optB88-vdW//r²SCAN+rVV10 run on bare Ru(0001), reaction [C4H7O]* + Hf(NMe2)4 → NMe2* + [C4H7O]Hf(NMe2)3* (Hf(NMe2)4 = tetrakis(dimethylamido)hafnium) at a full inhibitor layer of butanal (bound by butanal → C4H7O* + ½ H2; 3.8 per nm²), less one molecule per cell,, 1.57 nm² cell (remark: not checked against measurements) finished: reaction energy from the separated reactants to the adsorbed products = -1.70 eV
optB88-vdW//r²SCAN+rVV10 run on OH-terminated amorphous SiO₂ (4.1 OH nm⁻²), reaction [C2H3O2]* + HfCp2Cl2 → Cl* + [C2H3O2]Hf(C5H5)2Cl (HfCp2Cl2 = dichlorobis(cyclopentadienyl)hafnium) at a full inhibitor layer of acetic acid (bound by AcOH + OH* → C2H3O2* + H2O; 3.4 per nm²), cell footprint 1.45 nm² (remark: not checked against measurements; a spectator ligand has slipped on or left its metal; one patch of a glass that a learned potential made; the slab has a lower form) finished: reaction energy from the separated reactants to the adsorbed products = -0.08 eV
RPBE//rev-vdW-DF2 run on reaction of adsorbed cyclo[C(CHCH)CCCHCHCH] with adsorbed O to adsorbed cyclo[C(CHC)CCCHCHCH] and OH on Mo(321) (remark: not checked against measurements) finished: energy change of the surface reaction, each species adsorbed on its own = 0.13 eV
RPBE//r²SCAN+rVV10 run on otherwise H-covered Si(110), reaction GeH3* + H* → GeH2* + H2(g) (elimination from an adsorbed fragment; the group's H leaves with the other site's H) at two bonded surface atoms (Si-GeH3 and Si-H), 1.25 nm² cell (remark: not checked against measurements) finished: reaction energy to the separated products at the best site found = 1.29 eV
optB88-vdW//r²SCAN+rVV10 run on clean (110) facet of W, reaction [C5H7O2]* + MoOCl4 → Cl* + [C5H7O2]MoOCl3* at a full inhibitor layer of acetylacetone (enol) (bound by Hacac → C5H7O2* + ½ H2; 2.7 per nm²), cell footprint 1.48 nm² (remark: not checked against measurements; other bonds change too) finished: reaction energy from the separated reactants to the adsorbed products = -1.16 eV
HSE06-D3(BJ)//r²SCAN+rVV10 run on otherwise clean Si(001)-(2×1) with one As substituent in the nearest equivalent top site unbonded to the site, reaction Cl* + H* → HCl(g) (recombinative desorption) at neighbouring atoms of two dimers in one row (Si-Cl and Si-H), cell cross-section 2.36 nm² parallel to the surface (remark: not checked against measurements) finished: reaction energy with products at infinite separation = 2.75 eV
r²SCAN+rVV10//rev-vdW-DF2 run on the reaction Al(CH3CH(CH3)O)* → Al* + CH3CH(CH3)O* on Al-terminated Al3Ti(110) (remark: this method puts whole depositions too far uphill) finished: energy change of the surface reaction, each species adsorbed on its own = -0.05 eV
RPBE//rev-vdW-DF2 run on surface reaction Rh(cyclo[C(CH₂)CHCHCHCH])_ads → Rh_ads + cyclo[C(CH₂)CHCHCHCH]_ads on Rh(111) (remark: this method puts whole depositions too far uphill) finished: energy change of the surface reaction, each species adsorbed on its own = 0.02 eV
ωB97M-V//r²SCAN+rVV10 run on hydroxylated (0001) surface of α-Al₂O₃ with a bridging OH density of 15.3 nm⁻², reaction O-AlMe(OiPr)* → O-AlHMe* + Me2C=O (β-hydride elimination; following O-H* + AlMe2(OiPr) → O-AlMe(OiPr)* + CH4; the grafted Al is bonded to one O and one OH of the surface), cell cross-section 1.37 nm² parallel to the surface (remark: not checked against measurements) finished: reaction energy with products at infinite separation = 2.53 eV, ΔE_r to the adsorbed product state, prior to desorption = 1.85 eV, E_des of the gaseous product = 0.68 eV
r²SCAN+rVV10//rev-vdW-DF2 run on reaction dmap* → CH3N(CH2)CH2CH(CH3)O* + H* on Ni-terminated δ-Ni2Si(100) (axes b < a < c), dmap: 1-dimethylamino-2-propoxide (remark: not checked against measurements) finished: energy change of the surface reaction, each species adsorbed on its own = 0.38 eV
rev-vdW-DF2 run on Al(N(CH₃)₂)(acac)* → Al(N(CH₃)₂)* + acac* on Al/Ir-terminated IrAl(110), acac: acetylacetonate (remark: this method puts whole depositions too far uphill) finished: energy change of the surface reaction, each species adsorbed on its own = 1.07 eV
rev-vdW-DF2 run on reaction Mo(C6H6)* → Mo* + C6H6* on Si-terminated hexagonal MoSi2(10-11) (remark: this method puts whole depositions too far uphill) finished: energy change of the surface reaction, each species adsorbed on its own = 1.94 eV
r²SCAN+rVV10//rev-vdW-DF2 run on the reaction SiClF* → SiCl* + F* on Si-terminated Mo5Si3(110) (remark: not checked against measurements) finished: energy change of the surface reaction, each species adsorbed on its own = 0.38 eV
RPBE//rev-vdW-DF2 run on loss of one H atom from adsorbed SiH₄ to the surface, forming SiH₃* and H*, on Si-terminated TaSi₂(101̄2) (remark: not checked against measurements) finished: energy change of the surface reaction, each species adsorbed on its own = -0.39 eV
optB88-vdW//r²SCAN+rVV10 run on clean (0001) facet of Co, reaction [C2H3O2]* + MoCl5 → Cl* + [C2H3O2]MoCl4* at a full inhibitor layer of acetic acid (bound by AcOH → C2H3O2* + ½ H2; 6.8 per nm²), less one molecule per cell,, cell footprint 1.47 nm² (remark: not checked against measurements) finished: reaction energy from the separated reactants to the adsorbed products = -2.30 eV